First-principles data

Formula  Symmetry  Case  Theory  Workfunction [eV]
HfTi₂CN₂  P-3m1  (10-10) facet, 5.4-Å-thick slab  optB88-vdW  3.77